Cu2Sb-type Mn$_2$Sb
functional: r2SCAN meta-GGA
remark: the magnetic order is undecided
net moment: 0.29 μB/atom
expt.: saturation moment per atom 0.633 μB

ZnTe
functional: r2SCAN meta-GGA
net moment: 0.00 μB/atom